Computed values

| compound | symmetry | system | theory | substitution energy E_sub [eV] |
|---|---|---|---|---|
| AlB2-type MgB₂ | #191 | Y_Mg defect, 1 out of 8 | LDA+SOC | -1.34 |